Computed values

r2SCAN+rVV10 gives Ti2VTeSe4 in P-1 (remark: the magnetic order is undecided) a largest local moment of 2.20 μ_B, a saturation magnetic polarisation Js of 0.19 T, a magnitude of the spin polarisation P at the Fermi energy of 46 % and an energy of the lowest non-ferromagnetic order relative to the ferromagnetic state of 1 meV per magnetic atom.
r2SCAN+U predicts that NiSi2O5 in No. 1 (remark: the magnetic order is undecided) has a largest local moment of 1.68 μ_B, a saturation magnetic polarisation Js of 0.20 T and an energy of the lowest non-ferromagnetic order relative to the ferromagnetic state of 0.0 meV per magnetic atom.
r2SCAN+U gives AgCrVO4 in P-1 a largest local moment of 2.43 μ_B, a saturation magnetic polarisation Js of 0.30 T and an energy of the lowest non-ferromagnetic order relative to the ferromagnetic state of -6 meV per magnetic atom.
r2SCAN gives Y2Si in No. 189 a largest local moment of 0.47 μ_B, a saturation magnetic polarisation Js of 0.30 T, a magnitude of the spin polarisation P at the Fermi energy of 70 % and an energy of the lowest non-ferromagnetic order relative to the ferromagnetic state of 31 meV per magnetic atom.
r2SCAN gives CaTi5Ag in P21/m a largest local moment of 0.95 μ_B, a saturation magnetic polarisation Js of 0.00 T and a magnitude of the spin polarisation P at the Fermi energy of 0.00 %.
r2SCAN+rVV10 predicts that Ga2RuO6 in No. 136 (remark: the magnetic order is undecided) has a largest local moment of 1.06 μ_B, a saturation magnetic polarisation Js of 0.25 T, a magnitude of the spin polarisation P at the Fermi energy of 79 % and an energy of the lowest non-ferromagnetic order relative to the ferromagnetic state of 1.4 meV per magnetic atom.
PBEsol predicts that VPdGe in No. 62 has a largest local moment of 1.30 μ_B, a saturation magnetic polarisation Js of 0.00 T, a magnitude of the spin polarisation P at the Fermi energy of 0.00 % and an energy of the lowest non-ferromagnetic order relative to the ferromagnetic state of -20 meV per magnetic atom.
r2SCAN+U gives NaCr2Tc4O5F13 in No. 5 a largest local moment of 2.38 μ_B and a saturation magnetic polarisation Js of 0.00 T.